DFT results

clean (0001) surface of ruthenium in comparison with amorphous HfO2 bearing 6.7 OH per square nanometer, initial uptake of (cyclopentadienyl)tris(dimethylamido)hafnium after the inhibitor 2,2,6,6-tetramethyl-3,5-heptanedione (enol) (100 Pa; a full layer wherever it stays), precursor partial pressure 10 Pa / transition-state theory on rev-vdW-DF2//r2SCAN+rVV10 (no better than guessing on published processes) (remark: this method missed its lab check on sticking probabilities; first steps on ideal surfaces, not a film's selectivity; one patch of a glass that a learned potential made; this approach missed its lab check on selectivity; uptake on Ru(0001) is rough) / decadic logarithm of the uptake rate ratio r(Ru(0001))/r(HfO2) at 150 °C: 28.2